Simulation summary

Q: What does r²SCAN+rVV10 give for the etch step (*Si)2(*SiCl)GeCl → the surface without it + GeCl2(g) (GeCl2 leaving, with its neighbour's Cl; Ge in place of the reacting Si atom) on Cl-terminated Si(100)-(2×1), one Cl per dimer atom (surface unit cell of 1.18 nm²) (remark: this method missed its lab check on desorption; for the first to leave a perfect terrace; other bonds change too)?
A: The energy of reaction with the products at infinite separation is 5.09 eV.

Task: estimate the HSE06-D3(BJ)//r²SCAN+rVV10 result for the reaction O-H* + HfCp(OMe)3 → O-Hf(OMe)3* + CpH (HfCp(OMe)3 = (cyclopentadienyl)trimethoxohafnium) at a full inhibitor layer of bis(dimethylamino)dimethylsilane (bound by SiMe2(NMe2)2 + H* → SiC4H12N* + C2H7N; 1.7 per nm²), less one molecule per cell, on amorphous HfO2 film surface with an areal OH density of 6.7/nm² (1.19 nm² surface unit cell) (remark: not checked against measurements; one patch of a glass that a learned potential made).
Answer: final-state energy with products adsorbed, relative to reactants at infinite separation -1.40 eV and ΔEr for non-interacting reactants going to non-interacting products -0.79 eV

Task: estimate the optB88-vdW//rev-vdW-DF2 result for the reaction cyclo[CCHCHCHCHCH]* → cyclo[CCCHCHCHCH]* + H* on Mo(110) (remark: not checked against measurements).
Answer: reaction energy with each species adsorbed separately -0.47 eV

Task: estimate the rev-vdW-DF2//r²SCAN+rVV10 result for the reaction CHO2* → CHO* + O* at a full inhibitor layer of HCOOH (bound by HCOOH → CHO2* + ½ H2; 7.6 per nm²) on bare Ru(0001) surface (1.57 nm² surface unit cell) (remark: r2SCAN+rVV10 missed its lab check on layers' densities and losses; the products may lie far above their lowest places).
Answer: energy of reaction to the adsorbed products 1.90 eV

Q: What does r²SCAN+rVV10//rev-vdW-DF2 give for the surface reaction CHCHCHCCH(a) → CHCHCCH(a) + CH(a) on NiSi(010) terminated by both Ni and Si atoms (cell with b < a < c) (remark: not checked against measurements)?
A: The reaction energy with each species adsorbed separately is -0.41 eV.

Task: estimate the ωB97M-V//r²SCAN+rVV10 result for the reaction B2H6 → B2H5* + H* (in which further bonds part too, opening one of the surface's Si-O bonds) on dehydrated a-SiO2 (1.4 free OH nm⁻², strained and exposed Si) (1.45 nm² surface unit cell) (remark: not checked against measurements; one patch of a glass that a learned potential made; other bonds change too; the slab has a lower form).
Answer: final-state energy with products adsorbed, relative to reactants at infinite separation -1.63 eV

Q: What does r²SCAN+rVV10//rev-vdW-DF2 give for the Langmuir–Hinshelwood reaction between H2O* and Br* giving HBr* and OH* on Mo/N-terminated beta-Mo2N(001) (remark: not checked against measurements)?
A: The reaction energy with each species adsorbed separately is 1.66 eV.

Task: estimate the optB88-vdW//rev-vdW-DF2 result for scission of surface-bound CCC into surface-bound C2 and a carbon adatom on the Al termination of Al3Ta(110) (remark: not checked against measurements).
Answer: reaction energy with each species adsorbed separately 2.13 eV

Q: What does optB88-vdW//rev-vdW-DF2 give for the reaction cyclo[CCH2CH2CHCHCHCH2CH]* → cyclo[CCCH2CH2CHCHCHCH2]* + H* on Rh(211) (remark: not checked against measurements)?
A: The reaction energy with each species adsorbed separately is -0.51 eV.

Q: What does optB88-vdW//rev-vdW-DF2 give for the N-transfer step from adsorbed CH3N to the Cu(111) surface, CH3N* → CH3* + N* (remark: not checked against measurements)?
A: The reaction energy with each species adsorbed separately is 1.47 eV.

Q: What does rev-vdW-DF2//r²SCAN+rVV10 give for the reaction MoCl5 → MoCl4* + Cl* at a full inhibitor layer of HCOOH (bound by HCOOH → CHO2* + ½ H2; 7.4 per nm²) on bare W(110) surface (1.48 nm² surface unit cell) (remark: not checked against measurements; the inhibitors move aside, over an unknown barrier)?
A: The final-state energy with products adsorbed, relative to reactants at infinite separation is -1.07 eV.

Task: estimate the rev-vdW-DF2//r²SCAN+rVV10 result for the etch step *GaF2 + *N + HF(g) + H2O(g) → *GaF2-F + *N-H + H2O(g) (HF splitting its H-F bond over GaF2 and N, with H2O as the proton's relay) on GaN(0001), with three F for every four top Ga atoms (surface unit cell of 1.05 nm²) (remark: not checked against measurements; other bonds change too; the polar slab has an unscreened field).
Answer: energy change of reaction, separated reactants to products after desorption -0.55 eV